{"compound": "SiBCN glass (H atomic fraction 8%, model stoichiometry Si28B24N54C8H10)", "system": "reaction B-C + H2 → B-H + H-C of one molecule with one B-C bond, at one 1.42 Å bond picked for a low product, with the attacked B bonded to 1 N and 1 C, and the leaving C to 1 B and 2 Si at angles of 117° and 125° to the bond", "method": "r2SCAN on r2SCAN+rVV10 geometries", "remark": "not checked against measurements; the glass is a bond-switching model; this glass's gap and easiest reactions may be those of defects", "insertion energy of the intact molecule from the gas phase to a site beside the bond in the empty glass [eV]": -0.08}
{"compound": "fluorosilicate glass (SiOF) with 7% F (modelled as Si36F8O68)", "system": "reaction Si-F + NH3 → Si-NH2 + HF of one molecule with one Si-F bond, at one 1.58 Å bond picked for a low transition state, with the attacked Si bonded to F at 1.58, O at 1.60, O at 1.61 and O at 1.62 Å, and the leaving F to Si at 1.58 Å, the 1st of 2 such", "method": "r2SCAN on r2SCAN+rVV10 geometries", "remark": "not checked against measurements; the glass is a bond-switching model", "insertion energy of the intact molecule from the gas phase to a site beside the bond in the empty glass [eV]": 0.00}
{"compound": "glassy SiO2", "system": "reaction Si-O + H2S → Si-SH + H-O of one molecule with one Si-O bond, for cleavage of one 1.63 Å bond selected for a low transition-state energy, where the attacked Si has 4 O neighbors and the departing O has 2 Si neighbors, with an Si–O–Si angle of 117°", "method": "r2SCAN on r2SCAN+rVV10 geometries", "remark": "not checked against measurements; a learned potential made the glass", "insertion energy of the intact molecule from the gas phase to a site beside the bond in the empty glass [eV]": 0.06}
{"compound": "non-crystalline SiCN hydrogenated to 39 at.% H (cell formula Si36N22C28H54)", "system": "reaction Si-N + HF → Si-F + H-N of one molecule with one Si-N bond, cleavage of one typical 1.73 Å bond between the attacked Si (bonded to 1 H, 3 N) and N (bonded to 3 Si, at 100° and 131° to the cleaved bond)", "method": "PBE0-D3(BJ) on r2SCAN+rVV10 geometries", "remark": "not checked against measurements; the glass is a bond-switching model", "insertion energy of the intact molecule from the gas phase to a site beside the bond in the empty glass [eV]": -0.51}
{"compound": "borophosphosilicate glass with three B and two P to 14 Si (modelled as Si28B6P4O75)", "system": "reaction B-O + HCl → B-Cl + H-O of one molecule with one B-O bond, at one 1.36 Å bond picked as typical, with the attacked B bonded to 3 O, and the leaving O to 1 B and 1 Si at an angle of 137° to the bond", "method": "rev-vdW-DF2 on r2SCAN+rVV10 geometries", "remark": "not checked against measurements; the glass is a bond-switching model", "insertion energy of the intact molecule from the gas phase to a site beside the bond in the empty glass [eV]": 0.02}
{"compound": "hydrogenated amorphous silicon carbide (SiC:H) with 42% H (modelled as Si40C44H60)", "system": "reaction Si-C + H2 → Si-H + H-C of one molecule with one Si-C bond, at one 1.89 Å bond picked as typical, with the attacked Si bonded to 4 C, and the leaving C to 2 H and 2 Si at angles of 105°, 107° and 115° to the bond", "method": "PBE0-D3(BJ) on r2SCAN+rVV10 geometries", "remark": "not checked against measurements; the glass is a bond-switching model", "insertion energy of the intact molecule from the gas phase to a site beside the bond in the empty glass [eV]": -0.08}
{"compound": "P-doped silica glass (PSG, atomic P/Si = 1/8, Si32P4O74 supercell)", "system": "reaction P-O + HF → P-F + H-O of one molecule with one P-O bond, scission of one 1.59 Å bond chosen for its low-energy product, with 4 O around the attacked phosphorus and 2 P subtending 132° at the leaving oxygen", "method": "PBE0-D3(BJ) on r2SCAN+rVV10 geometries", "remark": "not checked against measurements; the glass is a bond-switching model", "insertion energy of the intact molecule from the gas phase to a site beside the bond in the empty glass [eV]": -0.63}
{"compound": "Si30C10O55H30 model of organosilicate glass (SiCOH) with a methyl-to-silicon ratio of 1:3", "system": "reaction Si-O + HF → Si-F + H-O of one molecule with one Si-O bond, single site chosen for low product energy, bond length: 1.63 Å, attacked Si coordination: 3 O + 1 C, leaving O coordination: 2 Si, bond angle at that O: 151°", "method": "r2SCAN+rVV10", "remark": "not checked against measurements; the glass is a bond-switching model", "insertion energy of the intact molecule from the gas phase to a site beside the bond in the empty glass [eV]": -0.14}
{"compound": "glassy Al2SiO5", "system": "reaction Al-O + H2O → Al-OH + H-O of one molecule with one Al-O bond, single typical site: bond length 1.81 Å, Al under attack with 4 O neighbors, departing O with 3 Al neighbors and angles to the bond of 110° and 115°", "method": "r2SCAN+rVV10", "remark": "not checked against measurements; a learned potential made the glass; other bonds change too; the search is unsure in glasses with a metal", "insertion energy of the intact molecule from the gas phase to a site beside the bond in the empty glass [eV]": -0.54}
{"compound": "OSG (SiCOH) with a Si-CH2-Si to Si-O-Si ratio of 1:3 (Si32C16O48H32 cell)", "system": "reaction Si-O + HCl → Si-Cl + H-O of one molecule with one Si-O bond, representative scissile bond of 1.62 Å, attacked Si center bearing 3 O and 1 C, departing O 2-fold coordinated by Si with a bond angle of 142°", "method": "r2SCAN+rVV10", "remark": "not checked against measurements; the glass is a bond-switching model", "insertion energy of the intact molecule from the gas phase to a site beside the bond in the empty glass [eV]": -0.24}
{"compound": "organosilica glass (SiCOH) with Si:CH3 = 3:2 (model composition Si27C18O45H54)", "system": "reaction Si-O + H2O → Si-OH + H-O of one molecule with one Si-O bond, for cleavage of one 1.61 Å bond selected for a low transition-state energy, where the attacked Si has 4 O neighbors and the departing O has 2 Si neighbors, with an Si–O–Si angle of 133°", "method": "r2SCAN on r2SCAN+rVV10 geometries", "remark": "not checked against measurements; the glass is a bond-switching model", "insertion energy of the intact molecule from the gas phase to a site beside the bond in the empty glass [eV]": -0.05}
{"compound": "glassy Si2N2O", "system": "reaction Si-N + H2O → Si-OH + H-N of one molecule with one Si-N bond, single 1.79 Å bond picked for low TS energy, attacked Si 4-fold coordinated by N, leaving N 3-fold coordinated by Si with its other bonds at 93° and 156° to this one", "method": "PBE0-D3(BJ) on r2SCAN+rVV10 geometries", "remark": "not checked against measurements; a learned potential made the glass", "insertion energy of the intact molecule from the gas phase to a site beside the bond in the empty glass [eV]": -0.41}
{"compound": "glassy GeO2", "system": "reaction Ge-O + H2O → Ge-OH + H-O of one molecule with one Ge-O bond, for one representative 1.76 Å Ge–O bond, attacked Ge coordinated by 4 O, leaving O by 2 Ge, Ge–O–Ge angle 126°", "method": "PBE0-D3(BJ) on r2SCAN+rVV10 geometries", "remark": "not checked against measurements; a learned potential made the glass; other bonds change too", "insertion energy of the intact molecule from the gas phase to a site beside the bond in the empty glass [eV]": -0.51}
{"compound": "glassy LaAlO3", "system": "reaction La-O + H2O → La-OH + H-O of one molecule with one La-O bond, site: one bond selected for low TS energy, length: 2.5 Å, attacked La neighbours: 6 O, leaving O neighbours: 1 Al + 3 La, angles to the bond at O: 91°, 111°, 141°", "method": "rev-vdW-DF2 on r2SCAN+rVV10 geometries", "remark": "not checked against measurements; a learned potential made the glass; other bonds change too; the search is unsure in glasses with a metal", "insertion energy of the intact molecule from the gas phase to a site beside the bond in the empty glass [eV]": -0.72}
{"compound": "glassy Hf2Si2O5N2", "system": "reaction Hf-O + H2O → Hf-OH + H-O of one molecule with one Hf-O bond, scission of one 1.96 Å bond chosen for its low-energy product, with 6 O around the attacked hafnium and 2 Hf subtending 147° at the leaving oxygen", "method": "r2SCAN+rVV10", "remark": "not checked against measurements; a learned potential made the glass; other bonds change too; the search is unsure in glasses with a metal", "insertion energy of the intact molecule from the gas phase to a site beside the bond in the empty glass [eV]": -1.84}
{"compound": "a-SiOC (9 at.% C, H-free, Si42C10O64 supercell)", "system": "reaction Si-O + HF → Si-F + H-O of one molecule with one Si-O bond, for cleavage of one 1.67 Å bond selected for a low transition-state energy, where the attacked Si has 4 O neighbors and the departing O has 2 Si neighbors, with an Si–O–Si angle of 133°", "method": "r2SCAN on r2SCAN+rVV10 geometries", "remark": "not checked against measurements; the glass is a bond-switching model", "insertion energy of the intact molecule from the gas phase to a site beside the bond in the empty glass [eV]": -0.43}
{"compound": "Si22C22O33H66 model of organosilicate glass (SiCOH) with a methyl-to-silicon ratio of 1", "system": "reaction Si-O + HBr → Si-Br + H-O of one molecule with one Si-O bond, at one 1.64 Å bond picked for a low transition state, with the attacked Si bonded to O at 1.62, O at 1.64, O at 1.65 and C at 1.84 Å, and the leaving O to 2 Si at an angle of 127° to the bond", "method": "PBE0-D3(BJ) on r2SCAN+rVV10 geometries", "remark": "not checked against measurements; the glass is a bond-switching model", "insertion energy of the intact molecule from the gas phase to a site beside the bond in the empty glass [eV]": -0.51}
{"compound": "glassy HfSiO4", "system": "reaction Si-O + H2O → Si-OH + H-O of one molecule with one Si-O bond, for one representative 1.62 Å Si–O bond, attacked Si coordinated by 4 O, leaving O by 2 Si, Si–O–Si angle 133°", "method": "PBE0-D3(BJ) on r2SCAN+rVV10 geometries", "remark": "not checked against measurements; a learned potential made the glass; the search is unsure in glasses with a metal", "insertion energy of the intact molecule from the gas phase to a site beside the bond in the empty glass [eV]": -0.36}
{"compound": "non-crystalline SiO2 with 1 mol of OH per 6 mol of Si (simulation cell Si36O75H6)", "system": "reaction Si-OH + NH3 → Si-NH2 + H2O of one molecule with one Si-OH bond, at a representative 1.61 Å Si–O bond, with the attacked Si coordinated by 4 O, and the leaving O by 1 H and 1 Si at 123° to that bond", "method": "r2SCAN on r2SCAN+rVV10 geometries", "remark": "not checked against measurements; the glass is a bond-switching model", "insertion energy of the intact molecule from the gas phase to a site beside the bond in the empty glass [eV]": -0.35}
{"compound": "amorphous sp²-BN", "system": "reaction B-N + HF → B-F + H-N of one molecule with one B-N bond, single typical site: bond length 1.46 Å, B under attack with 3 N neighbors, departing N with 3 B neighbors and angles to the bond of 121° and 129°", "method": "r2SCAN on r2SCAN+rVV10 geometries", "remark": "not checked against measurements; the glass is a bond-switching model", "insertion energy of the intact molecule from the gas phase to a site beside the bond in the empty glass [eV]": -0.39}
{"compound": "amorphous ZrO2", "system": "reaction Zr-O + H2O → Zr-OH + H-O of one molecule with one Zr-O bond, at one 2.05 Å bond picked as typical, with the attacked Zr bonded to 6 O, and the leaving O to 3 Zr at angles of 99° and 125° to the bond", "method": "rev-vdW-DF2 on r2SCAN+rVV10 geometries", "remark": "not checked against measurements; a learned potential made the glass; other bonds change too; the search is unsure in glasses with a metal", "insertion energy of the intact molecule from the gas phase to a site beside the bond in the empty glass [eV]": 1.03}
{"compound": "glassy SrTiO3", "system": "reaction Sr-O + H2O → Sr-OH + H-O of one molecule with one Sr-O bond, site: one bond selected for low TS energy, length: 2.63 Å, attacked Sr neighbours: 7 O, leaving O neighbours: 1 Ti + 3 Sr, angles to the bond at O: 90°, 118°, 145°", "method": "PBE0-D3(BJ) on r2SCAN+rVV10 geometries", "remark": "not checked against measurements; a learned potential made the glass; other bonds change too; the search is unsure in glasses with a metal", "insertion energy of the intact molecule from the gas phase to a site beside the bond in the empty glass [eV]": -1.05}
{"compound": "amorphous SiN:H network in which H makes up 20% of the atoms (Si44N62H26 cell)", "system": "reaction Si-N + H2O → Si-OH + H-N of one molecule with one Si-N bond, single typical site: bond length 1.71 Å, Si under attack with 4 N neighbors, departing N with 3 Si neighbors and angles to the bond of 111° and 131°", "method": "PBE0-D3(BJ) on r2SCAN+rVV10 geometries", "remark": "not checked against measurements; the glass is a bond-switching model", "insertion energy of the intact molecule from the gas phase to a site beside the bond in the empty glass [eV]": 0.45}
{"compound": "Si-rich hydrogenated amorphous silicon nitride (a-SiN:H, 13 at.% H, Si52N56H16 supercell)", "system": "reaction Si-Si + H2O → Si-OH + H-Si of one molecule with one Si-Si bond, one bond selected for low TS energy, r = 2.26 Å, CN(attacked Si) = 3 N + 1 Si, CN(leaving Si) = 3 N + 1 Si, angles to the bond at the leaving atom 96°, 109° and 122°", "method": "r2SCAN on r2SCAN+rVV10 geometries", "remark": "not checked against measurements; the glass is a bond-switching model", "insertion energy of the intact molecule from the gas phase to a site beside the bond in the empty glass [eV]": -0.39}